First-principles data

| Crystal | Symmetry | Method | Electron effective mass m* [mₑ] |
|---|---|---|---|
| Al2S2BrI | Pmm2 | optB88-vdW | 0.46 |
| YBiO2I2 | P4mm | HLE17 | 0.33 |